Computed values

Cu2CdSiSSe3 in Cm, +1.6% uniaxial strain along [100]; r2SCAN+rVV10; energy relative to the unstrained cell: 1.249 meV/atom; uniaxial stress, positive in tension: 1.178 GPa
orthorhombic Ga5P3Se3 in Pmm2, no. 25; DD-r2SCANH; calculated smallest direct gap: 1.907 eV
monoclinic lanthanum yttrium iron silicide (LaY2Fe3Si6) in C2/m, no. 12; DFT-PBEsol; bulk modulus: 133 GPa
trigonal rubidium lithium zirconium fluoride (RbLiZrF6) in P312, no. 149, same cell size and shape as RbLiTiF6; evGW@r2SCAN; calculated smallest direct gap: 12.59 eV
tetragonal indium gallium nitride (InGa2N3) in I-4m2, no. 119, +3% uniaxial deformation along [001], cell otherwise fixed; DD-RSH-CAM (remark: doubtful: the k-mesh, or the interpolation on it, may be too coarse); calculated smallest direct gap: 1.392 eV
hexagonal HfZrIn intermetallic in P63/mmc, no. 194; PET-OMAD-S (machine-learned potential); elastic constant C44: 42.13 GPa; highest zone-centre vibration of the computed cell: 171.2 cm⁻¹; energy of mixing from Zr2In and Hf2In in the P63/mmc structure: 3.477 meV/atom; Poisson's ratio (Hill average): 0.298; longitudinal speed of sound in a polycrystal: 4.093 km/s; transverse speed of sound in a polycrystal: 2.194 km/s
trigonal gallium aluminum arsenide (GaAlAs2) in P3m1, no. 156, biaxially strained by +0.5% in the (0001) plane; DFT-HSE06; calculated smallest direct gap: 1.529 eV
tetragonal hafnium niobium nitride (Hf3NbN4) in I4/mmm, no. 139; PET-OMAD-S (machine-learned potential); bulk modulus: 255 GPa
RbGaTe2 in I4/mcm; SCAN+rVV10; formation energy: -0.77 eV/atom
trigonal lanthanum gold cadmium antimonide (LaAuCdSb2) in P3m1, no. 156; vdW-DF3-opt2; shear modulus (Hill average): 21.36 GPa; Young's modulus (Hill average): 56.46 GPa; elastic constant C11: 102.9 GPa; elastic constant C12: 39.03 GPa; elastic constant C13: 34.63 GPa; elastic constant C33: 65.28 GPa
La2RhAu in R3m; DFT-HSE06; formation energy: -0.82 eV/atom
KLaTi2O6 in C2/m; DFT-r2SCAN (remark: doubtful); mean electron effective mass: 1.64 m_e